Q: What does r²SCAN+U and HSE06 give for Mn3MgCuO8 in Cm?
A: The largest shear thickness coupling k2 is 1.1 %, the largest clamped film e31f is 0.37 C/m² and the largest harvesting figure is 2.1 GPa.

Task: estimate the DFT (r2SCAN) result for CuAsO2 in C2.
Answer: largest shear thickness coupling k2 2.5 %, largest clamped film e31f 0.40 C/m² and largest harvesting figure 2.2 GPa

Q: What does DFT (r2SCAN) give for RbMg(CO3)F in P-62m?
A: The largest shear thickness coupling k2 is 0.3 %, the largest clamped film e31f is 0.13 C/m² and the largest harvesting figure is 0.28 GPa.

Q: What does r²SCAN+U and HSE06 give for SnZrNi2O6 in R3?
A: The largest shear thickness coupling k2 is 3.1 %, the largest clamped film e31f is 0.85 C/m² and the largest harvesting figure is 5.9 GPa.

Q: What does r²SCAN+U and HSE06 give for MgW4O12 in P1?
A: The largest shear thickness coupling k2 is 14.4 %, the largest clamped film e31f is 2.49 C/m² and the largest harvesting figure is 15.9 GPa.

Task: estimate the DFT (r2SCAN) result for SnZnCu2SeS3 in P1.
Answer: largest shear thickness coupling k2 0.5 %, largest clamped film e31f 0.18 C/m² and largest harvesting figure 0.3 GPa

Q: What does r²SCAN+rVV10 and r²SCAN give for In2SnSe5 in P1?
A: The largest shear thickness coupling k2 is 5.5 %, the largest clamped film e31f is 0.48 C/m² and the largest harvesting figure is 2.0 GPa.

Task: estimate the DFT (r2SCAN) result for strontium pyroniobate in Cmc21.
Answer: largest shear thickness coupling k2 7.9 %, largest clamped film e31f 2.76 C/m² and largest harvesting figure 21.3 GPa

Task: estimate the r²SCAN+rVV10 and r²SCAN result for InSnO2F in P4mm.
Answer: largest shear thickness coupling k2 14.2 %, largest clamped film e31f 1.15 C/m² and largest harvesting figure 16.6 GPa

Task: estimate the r²SCAN+rVV10 and r²SCAN result for InSbSe in Cm.
Answer: largest shear thickness coupling k2 6.0 %, largest clamped film e31f 0.35 C/m² and largest harvesting figure 0.82 GPa

Q: What does DFT (r2SCAN) give for NbSnScO6 in P42nm?
A: The largest shear thickness coupling k2 is 0.7 %, the largest clamped film e31f is 0.57 C/m² and the largest harvesting figure is 1.4 GPa.

Q: What does r²SCAN+rVV10 and r²SCAN give for Ba2TeSe5 in Cm?
A: The largest shear thickness coupling k2 is 0.4 %, the largest clamped film e31f is 0.19 C/m² and the largest harvesting figure is 0.19 GPa.

Q: What does DFT (r2SCAN) give for BeHgSe2 in I-42d?
A: The largest shear thickness coupling k2 is 1.1 %, the largest clamped film e31f is 0.23 C/m² and the largest harvesting figure is 0.4 GPa.

Q: What does DFT (r2SCAN) give for copper aluminum disulfide in P-4m2?
A: The largest shear thickness coupling k2 is 0.3 %, the largest clamped film e31f is 0.12 C/m² and the largest harvesting figure is 0.2 GPa.

Q: What does r²SCAN+rVV10 and r²SCAN give for SnAg2SrSe2S2 in C2?
A: The largest shear thickness coupling k2 is 3.8 %, the largest clamped film e31f is 0.41 C/m² and the largest harvesting figure is 1.4 GPa.

Q: What does r²SCAN+rVV10 and r²SCAN give for W2SeS3 in Pm?
A: The largest shear thickness coupling k2 is 1.0 %, the largest clamped film e31f is 0.43 C/m² and the largest harvesting figure is 1.6 GPa.